First-principles data

amorphous In-Zn mixed oxide with a molar In-to-Zn ratio of 1:5, O atom (bonded to 4 Zn; 3.23 Å from the defect) at interstitial H (charge -1; as H on metal; nearest metals Zn at 1.6 Å, Zn at 1.7 Å, Zn at 2.7 Å, Zn at 2.7 Å and Zn at 2.8 Å) by HSE06 on r2SCAN geometries (remark: such values missed their lab check; a learned potential made the glass; usually not the lowest form at this charge; the sign means little, as η is near 1) => ¹⁷O quadrupolar coupling constant C_Q 2.23 MHz
HfO2 on Si(001) with an interfacial SiO2 layer, Si atom (bonded to 3 O at 1.63 to 1.66 Å and 1 Si at 2.39 Å; 1.3 Å from the defect's centre; 2.5 Å into the amorphous SiO2 from the Si/SiO2 interface at the channel's lower face) at an O vacancy (charge 0; 2.2 Å into the amorphous SiO2 from the Si/SiO2 interface at the channel's lower face) in a stack by HSE06 (remark: one small model of the interface) => IAO atomic charge of silicon in the electronic ground state 1.34 e
H interstitial in amorphous In-Ga-Zn-O (In:Ga:Zn = 2:3:1), 174-atom sample no. 2 by r2SCAN + transition-state theory (remark: a learned potential made the glass; the activation energy is too high, to judge by measurements) => log D (base 10, D in cm²/s) for the +1 charge state at 100 °C -23.1, log D (base 10, D in cm²/s) for the +1 charge state at 200 °C -18.4, log D (base 10, D in cm²/s) for the +1 charge state at 300 °C -15.5, log D (base 10, D in cm²/s) for the +1 charge state at 400 °C -13.4
SiClOH* → SiOH* + Cl* on Ru/Si-terminated RuSi(110) with the CsCl structure by harmonic transition-state theory on RPBE//rev-vdW-DF2 => log10(k1/s⁻¹), forward step, T = 200 °C 5.4, log10(k1/s⁻¹), forward step, T = 300 °C 6.6, log10(k1/s⁻¹), forward step, T = 400 °C 7.5, log₁₀(k_−1/s⁻¹), reverse step, per site with θ = 1 for each reacting adsorbate, T = 300 °C 11.3
the reaction CH2C(OH)CHCO* → CH2C(O)CHCO* + H* on Ru(0001) by optB88-vdW//rev-vdW-DF2 (remark: not checked against measurements) => ΔE of reaction with adsorbates at infinite separation -0.54 eV
non-polar orthorhombic (Pbcn) Hf0.5Zr0.5O2 where W fills 6.25% and charge-compensating vacancies fill 3.12% of the cation sites, stress-free, one quasi-random Zr15Hf14W2O64 cell by r²SCAN (remark: not checked against measurements) => pseudocubic short-axis length 4.969 Å, middle pseudocubic lattice parameter 5.182 Å, longest edge of the pseudocubic cell 5.636 Å
In-deficient site (V_In) with 2 H added, close to the a-Al2O3/a-In3GaZn2O8 interface, 2.3 Å into the amorphous In3GaZn2O8 from interface 1 by HSE06 (remark: one site in one model; this method missed its lab check) => 17O isotropic hyperfine interaction at the main spin-bearing atom, charge state +2 -46.0 MHz
elementary step (CH3)2NNH2(ad) → N(CH3)2(ad) + NH2(ad) on ε-TaN(10-11) terminated by N atoms by optB88-vdW//rev-vdW-DF2 (remark: not checked against measurements) => ΔE of reaction with adsorbates at infinite separation -3.35 eV
isolated neutral B–Hg diatomic system, lowest electronic state found, spin-unrestricted by scalar-relativistic r2SCAN => ⟨S²⟩ value at R = 1.1 Å 0.75, ⟨S²⟩ value at R = 1.2 Å 0.75, ⟨S²⟩ value at R = 1.3 Å 0.76, ⟨S²⟩ value at R = 1.4 Å 0.76, ⟨S²⟩ value at R = 1.5 Å 0.76, ⟨S²⟩ value at R = 1.6 Å 0.76
amorphous indium gallium zinc oxide with an atomic ratio of In:Ga:Zn = 4:1:1, Zn atom (bonded to 4 O; 3.74 Å from the defect) at an O vacancy (charge 0; the missing O was bonded to 2 In, 1 Ga and 1 Zn; nearest metals Ga at 1.3 Å, In at 2.0 Å, In at 2.4 Å, Zn at 2.5 Å and In at 3.5 Å) by HSE06 on r2SCAN geometries (remark: such values missed their lab check; a learned potential made the glass) => ⁶⁷Zn quadrupolar coupling constant C_Q 28.7 MHz
initially bare NiSi(010), in the setting Pnma, whose b is the shortest axis, after adsorbing 0.9 H per nm², 1.13 nm² cell by r2SCAN+rVV10 (remark: the starting surface has a lower form) => initial-state mean Bader charge of the surface silicon atoms that go on to bond 1 added H 0.27 e, q_Si from Bader analysis, averaged over surface Si with 1 bonded added H, after modification 0.87 e, average intact back-bond distance to Ni and Si prior to modification, for surface Si subsequently coordinated by 1 added H 2.349 Å, average length of intact back bonds to Ni and Si after modification, for surface Si bonded to 1 added H 2.407 Å
gaseous MoOCl(OMe), name: chloro(methoxo)oxomolybdenum by PBE0-D3(BJ)//ωB97X-D3(BJ) (remark: the singlet is spin-contaminated, so the true gap may differ much) => singlet–triplet splitting ΔEST (singlet minus triplet, no ZPE) 0.24 eV
GaN, P substituting for Ga by r2SCAN with HSE06 band edges + a hydrogenic model with r2SCAN's band mass (remark: the host's gap may be too narrow) => (2+/+) level relative to the valence band maximum 3.10 eV, (2+/+) level's depth below the conduction band minimum 0.11 eV, (+/0) level relative to the valence band maximum 3.19 eV, (+/0) level's depth below the conduction band minimum 0.03 eV
reaction SbCl3(OH2)(g) → SbCl3(g) + H2O(g) by ωB97M-V//ωB97X-D3(BJ) (remark: not checked against measurements) => BDE(0 K) 0.31 eV
(100) face of MgO with no preadsorbed species, etch step COF2(g) → COF (on 1 Mg and 1 O) + F (on 2 Mg) (COF2 breaking its C-F bond), 1.41 nm² cell by r2SCAN+rVV10 => vacuum-aligned HOMO level of the starting slab -5.47 eV, lowest unoccupied level of the slab relative to the vacuum level before reaction -1.40 eV
amorphous InGaZnO4 of low density (5.24 g/cm³), Ga atom (with a share of the trapped electrons; neighbours O at 1.91, 1.93 and 1.94 Å; nearest metal Zn at 2.57 Å; 1.86 Å from the defect) at an O vacancy (charge 0; the missing O was bonded to 1 In, 2 Ga and 1 Zn; nearest metals Zn at 1.7 Å, Ga at 1.8 Å, Ga at 1.9 Å, In at 2.5 Å and Zn at 3.7 Å) by LAK on r2SCAN geometries (remark: such values missed their lab check; a learned potential made the glass) => ⁷¹Ga quadrupolar coupling constant C_Q -18.2 MHz, EFG tensor asymmetry 0.66
gas-phase oxidative addition Ir(MeCp) + NH3 → IrH(MeCp)(NH2) by CCSD(T)//ωB97X-D3(BJ) (remark: the same calculation in ωB97M-V missed its lab check on transition metals' reaction enthalpies; strong spin-orbit coupling is left out) => enthalpy change of the reaction at 298 K -315.6 kJ mol⁻¹
Tl2PdSe2 (Pbam, No. 55), r2SCAN structure, axes c < a < b by r2SCAN+SOC + Boltzmann transport with a constant mean free path (remark: not checked against measurements; without dispersion, so weakly bound layers or chains may lie too far apart; its Fermi surface is small, so slight doping could change this greatly; it has a gap, or nearly one, in some functional, so may be no metal) => three-axis average of the transverse orbital MR at a field-mean free path product of 100 T nm 3.4 %, three-axis average of the transverse orbital MR at a field-mean free path product of 1000 T nm 200 %, longitudinal orbital MR ratio [ρ(B) − ρ(0)]/ρ(0) at Bℓ = 100 T nm, three-axis mean 0.18 %, longitudinal orbital MR ratio [ρ(B) − ρ(0)]/ρ(0) at Bℓ = 1000 T nm, three-axis mean 1.9 %
amorphous organosilicate dielectric (SiCOH) averaging 0.67 methyl groups per silicon atom (simulated as Si27C18O45H54), reaction Si-O + H2O → Si-OH + H-O of one molecule with one Si-O bond, at one 1.64 Å bond picked for a low product, with the attacked Si bonded to 3 O and 1 C, and the leaving O to 2 Si at an angle of 140° to the bond, with the molecule beside it, before it reacts by r2SCAN+rVV10 (remark: the glass is a bond-switching model) => distance of the departing oxygen atom from the attacked silicon atom 1.64 Å, Si–O distance (attacked atom to the molecule's O) 4.19 Å, distance of the transferred hydrogen atom from the molecule's oxygen atom 0.97 Å, internuclear distance r from the migrating H to the leaving-group O 4.90 Å
gas-phase dissociation IrCp(C2Me2)(CO) → IrCp(CO) + MeC≡CMe, C2Me2: 2-butyne by PBE0-D3(BJ)//ωB97X-D3(BJ) (remark: not checked against measurements; a ground state's spin is unsure) => BDE(0 K) 2.63 eV
gas-phase ion-pair formation e⁻ + AsMe2(NCO) → AsMe2⁺ + NCO⁻ + e⁻ by B2GP-PLYP-D3(BJ)//ωB97X-D3(BJ) (remark: not checked against measurements) => thermochemical onset at 0 K 7.84 eV
cubic NbC by TASK (remark: not checked against measurements) => resistivity–mean free path product, constant-λ approximation 7.16 ×10⁻¹⁶ Ω m²
the gas-phase ion-pair formation e⁻ + SrS → Sr⁺ + S⁻ + e⁻ by PBE0-D3(BJ)//ωB97X-D3(BJ) (remark: not checked against measurements) => thermochemical onset at 0 K 7.21 eV
SiOCH model surface of methylated a-SiO2 (2.8 Si-CH3/nm², 1.4 OH/nm²), reaction O-H* + Ru(acac)2(CO)2 → O-Ru(acac)(CO)2* + Hacac (Ru(acac)2(CO)2 = bis(acetylacetonato)dicarbonylruthenium) at a full inhibitor layer of bis(dimethylamino)dimethylsilane (bound by SiMe2(NMe2)2 + H* → SiC4H12N* + C2H7N; 0.7 per nm²), 1.45 nm² cell, gas at 10 Pa by transition-state theory on optB88-vdW//r2SCAN+rVV10 (remark: not checked against measurements; one patch of a glass that a learned potential made; the slab may have a lower form; with estimated vibrations) => Arrhenius desorption energy E_des of the gaseous product, T = 250 °C 1.30 eV, log10 of the first-order rate constant for desorption of the gaseous product in s⁻¹ at 250 °C 6.3
H-terminated 4H-SiC(000-1) with bilayer steps, reaction SiHCl(g) + H* → SiH2Cl* (insertion in a surface bond) at a surface Si atom at a step's edge, 2.62 nm² cell by HSE06-D3(BJ)//r2SCAN+rVV10 (remark: not checked against measurements) => activation energy from the adsorbed state 0.45 eV, ETS − E(separated reactants) -0.63 eV, Ea,rev 1.69 eV
reaction Co(acac)3(g) + 15/2 H2(g) → Co(s) + 6 CO(g) + 9 CH4(g), acac: acetylacetonate by RPBE//rev-vdW-DF2 (remark: this method missed its lab check, putting depositions too far uphill) => ZPE-uncorrected reaction energy (electronic energies only) -2.83 eV, reaction free energy at 200 °C with each gas at 1 bar -8.01 eV, reaction free energy at 300 °C with each gas at 1 bar -9.15 eV, reaction free energy at 400 °C with each gas at 1 bar -10.25 eV
dimerized Si(100) (2×1) with a monolayer of H, one on each dimer atom, surface Si atom (bonded to 3 Si, and to Ru of the adsorbate; 1.4 Å below the adsorbate-free surface's top heavy atom) beside reacted RuO4 (split into O2Ru (on Si) and 2 × O (on Si)), coverage 0.85 per nm² by r2SCAN ΔSCF on r2SCAN+rVV10 geometries (remark: its lab check passed, but had no case like this; other products may be lower) => Si 2p3/2 XPS binding energy referred to the vacuum level of the surface before adsorption and calibrated to a single measured peak 103.40 eV, Si 2p3/2 relative binding energy (substrate line set to zero) -0.45 eV, Si 2p3/2 initial-state shift vs. the substrate line -0.51 eV, screening component of the substrate-referenced silicon 2p3/2 binding-energy shift 0.06 eV
Ti (P63/mmc), Cu migration by the interstitial mechanism by optB86b-vdW on r2SCAN geometries (remark: not checked against measurements) => formation energy of the highest transition state for Cu migration, referenced to bulk Cu 2.17 eV
Si vacancy with added H near the interface of SiO2 on the polar faces of 4H-SiC, 3.2 Å into the 4H-SiC from interface 1, the Si face, (0001), of 4H-SiC against SiO2 by HSE06 (remark: one site in one model) => net spin polarization N↑ − N↓ in charge state -3 0.00 μ_B, shortest bond distance from the H atom, to a neighbouring C, charge state -3 1.103 Å, IAO partial charge on H (charge state -3) 0.25 e
formation of [NbO(C2H3O2)(OH)3(H2O)]⁻ and H2O from [NbO(OH)4(H2O)]⁻ and C2H4O2 in aqueous media, ligand, in any protonation state: acetate by DLPNO-CCSD(T)/CBS//B3LYP-D4 plus ωB97M-V/SMD solvation with no outer waters (remark: not checked against measurements, and ωB97M-V/SMD's mean absolute error on binding constants is 8.1 log units) => logarithm of the equilibrium constant (log_10 K) at 25 °C 5.4
single Mo adatom on Mo(110) with a 3:1 Mo:Sn mixed surface layer by r2SCAN+rVV10 (remark: this method missed its lab check on metal adatoms; the added element's arrangement is assumed) => adsorption energy relative to the free atom (negative = bound) -4.056 eV
SiH3SiH2/HfSi(210) (Si termination, lattice parameters b < c < a) by r2SCAN+rVV10//rev-vdW-DF2 (remark: the same calculation in rev-vdW-DF2 missed its lab check) => E_form using SiH4 gas and H2 gas as references -1.98 eV